Calculations on B33 HfNi [Cmcm] (partner: GaN(10-10)) with r2SCAN+rVV10 with HSE06's edges yield a ΦBn at the GaN(10−10) interface (r2SCAN+rVV10, HSE06 band edges) of 0.63 eV and a hole Schottky barrier in contact with GaN(10−10) from r2SCAN+rVV10 using HSE06 band edges of 2.61 eV.
With r2SCAN+rVV10 with HSE06's edges, we obtain for η-Ti3N2 [R-3m] (partner: GaN(10-10), face: (0 0 1)) a ΦBn at the GaN(10−10) interface (r2SCAN+rVV10, HSE06 band edges) of 1.29 eV and a hole Schottky barrier in contact with GaN(10−10) from r2SCAN+rVV10 using HSE06 band edges of 1.96 eV.